Task: estimate the HSE06 result for the (10-10) facet of Al3PAs2 in P6_3mc, no. 186 (6.9 Å thin film).
Answer: conduction band minimum below the vacuum level 3.64 eV

Task: estimate the TASK result for the (010) facet of HfZn2O4 in Pbam, no. 55 (4.8 Å thin film).
Answer: computed band gap Eg 4.51 eV

Task: estimate the r2SCAN result for the (010) facet of CoTa in Cmcm, no. 63 (12.4 Å thin film).
Answer: average DOS within approximately ±0.2 eV of the Fermi level 1.018 states/eV per atom

Q: What does rev-vdW-DF2 give for a neutral Ga-on-Fe antisite (Ga_Fe) (next to 4 Fe and 4 Ni) in GaNiFe2 in F-43m, no. 216 (32-site supercell, all Δμ = 0 relative to the elemental phases) (remark: doubtful: it includes the strain energy of another functional's geometry)?
A: The defect formation enthalpy ΔHf is -0.28 eV.

Task: estimate the r2SCAN result for a neutral I-site vacancy (V_I) in SrKBrI2 in Cmcm, no. 63 (30-atom simulation cell).
Answer: total magnetization of the cell 1 μB and largest local magnetic moment (spin contribution) 0.066 μB

Task: estimate the HISS result for the (11-20) surface of NaLi2LaP2 in P-3m1 (10.7 Å film).
Answer: surface energy σ 0.96 J m-2

Q: What does HSE06 give for the (101) facet of CoCu2Br4 in I-42m, no. 121 (14.8 Å thin film)?
A: The average nearest-neighbor distance ⟨dNN⟩ is 2.416 Å, the distance between the top and bottom atomic planes of the slab is 14.12 Å and the smallest interatomic separation is 2.356 Å.

Q: What does r2SCAN give for Ag at a substitutional site (Ag_Au) in face-centered cubic gold (3.7% Ag doping)?
A: The unit cell dimension a is 4.122 Å, the avg. dopant–NN distance (12 neighbors) is 2.907 Å and the relative change in volume per atom is -0.135 %.